Computed values

When tiemannite (HgSe) is calculated with revPBE, the K0 is 38 GPa. Experimentally, it has a bulk modulus of 50 GPa (zincblende).